SnVAsO₆ (P312) by HSE06 hybrid DFT (remark: not the ground state) -> volume 10.3 Å³/atom
Cs4BaSr3Bi4 (I-42m) by PET-OMAD-S (machine-learned potential) -> volume 49.7 Å³/atom
HfTiMo6 (Cmmm) by DFT (PBEsol) -> bulk modulus 230 GPa
Au6LiAg (Cmmm), +0.75% uniaxial strain along [010] by r2SCAN meta-GGA -> lowest optical phonon at the zone centre (negative if imaginary) 49.59 cm⁻¹